[r²SCAN] InGaZnO₄ with an amorphous structure, O atom (bonded to 2 In and 1 Zn; 3.53 Å from the defect) at an O vacancy holding one H (charge +1; as H on metal; the missing O was bonded to 2 Ga and 1 Zn; nearest metals Ga at 1.8 Å, Zn at 2.0 Å, Ga at 2.8 Å, Zn at 3.2 Å and In at 3.3 Å) (remark: such values missed their lab check; a learned potential made the glass): ¹⁷O C_Q = 3.63 MHz, electric field gradient asymmetry parameter = 0.46